r2SCAN+D4 gives L12 ScAl3 (Pm-3m) a mean atomic volume of 16.9 Å³/atom.